crystal	symmetry	system	functional	density of states within about 0.4 eV of the Fermi level [states/eV per atom]
Ba2Ti5O9	#123	La_{Ba} center, substitution level 1/4	r2SCAN+SOC	0.313
Sr2AuBi	#123	neutral Au_{i} center, 32-atom supercell	GAM	0.394